First-principles data

When the surface reaction Si2H6_ads → SiH3SiH2_ads + H_ads on Rh(111) with 11.9 × 10¹⁴ cm⁻² of preadsorbed F (lateral cell area: 1.01 nm²) is calculated with RPBE//rev-vdW-DF2 (remark: the saddle has no imaginary mode on a rigid slab; a reactant or product has no intact minimum), the energy of the activated complex relative to the reactant in the gas phase is 0.67 eV. We ran RPBE//rev-vdW-DF2 on the reaction H2O* → OH* + H* on Mo(110) precovered with 3.6 PF3 per nm² (1.12 nm² cell) (remark: any barrier to entering the layer is left out) and found that its energy of the activated complex relative to the reactant in the gas phase is -0.21 eV. When the reaction Ti(N(CH3)2)3(Cp)* → Ti(cyclo[CCHCHCHCH])(N(CH3)2)3* + H* on Si-terminated C54-TiSi2(111) precovered with 17.6 Ti per nm² (lateral cell area: 1.82 nm²) is calculated with optB88-vdW//rev-vdW-DF2 (remark: the same calculation in rev-vdW-DF2 missed its lab check on clean surfaces' barriers; the program warned about an electronic state), the energy of the activated complex relative to the reactant in the gas phase is -3.45 eV. When Ir(CH2CHCH2)(CO)3(a) → Ir(CO)3(a) + CH2CHCH2(a) on oxygen-precovered iridium (211) at 7.7 O nm⁻² (lateral cell area: 1.82 nm²) is calculated with r²SCAN+rVV10//rev-vdW-DF2 (remark: the same calculation in rev-vdW-DF2 missed its lab check on clean surfaces' barriers; the barrier may be too high, as the path starts above the reactants' lowest state; a lower path may have been missed), the energy of the activated complex relative to the reactant in the gas phase is -2.15 eV. We ran rev-vdW-DF2 on the Ru(acac)3* → Ru(CH3C(O)CHC(CH2)O)(acac)2* + H* step on ruthenium (10-15) bearing 4.1 adsorbed CH3 per nm² (1.69 nm² cell, acac: acetylacetonate) (remark: this method missed its lab check on clean surfaces' barriers; any barrier to entering the layer is left out) and found that its energy of the activated complex relative to the reactant in the gas phase is -2.36 eV. When the dissociation of adsorbed SiH3Cl into adsorbed SiH3 and Cl on PF3-precovered Ni/Si-terminated NiSi(111) (2.6 PF3/nm²) (lateral cell area: 1.16 nm²) is calculated with optB88-vdW//rev-vdW-DF2 (remark: the same calculation in rev-vdW-DF2 missed its lab check on clean surfaces' barriers; any barrier to entering the layer is left out), the energy of the activated complex relative to the reactant in the gas phase is 0.16 eV.